| Compound | System | Functional | Remark | Excess-oxygen formation energy at the initially stoichiometric interface (uncorrected, chemical potential set by O2 at 0 K) [eV per O added] |
|---|---|---|---|---|
| shorted Hf0.5Zr0.5O2 FeCAP (Pca21 phase, (001) orientation) with RuAl(110) on both sides | 8 cation planes thick, ordered alloy, CsCl-type RuAl strained to fit the film, abrupt single-domain model, polarization counted from cubic fluorite, with 1 O added for each outermost cation at its top interface, polarized away from the top interface | PBEsol on r2SCAN+rVV10 geometries | not checked against measurements; an electrode reconstructed; includes any change in the interface's reconstruction | -3.30 |